compound; system; theory; remark; ¹⁷O quadrupole coupling constant (C_Q) [MHz]
glassy InGaZnO4; "O atom (bonded to 3 In and 1 Zn; 2.76 Å from the defect) at an O vacancy (charge 0; the missing O was bonded to 1 In and 3 Zn; nearest metals In at 1.5 Å, Zn at 2.0 Å, Zn at 2.1 Å, Zn at 2.2 Å and Ga at 3.9 Å)"; LAK on r2SCAN geometries; "such values missed their lab check; a learned potential made the glass"; 2.09
amorphous mixed oxide of indium, gallium and zinc in the atomic proportions 2:1:1; O atom (bonded to 2 In and 1 Ga at 1.87 to 2.25 Å), defect-free, quenched sample 4; r2SCAN with semicore states; "such values missed their lab check; a learned potential made the glass"; 4.60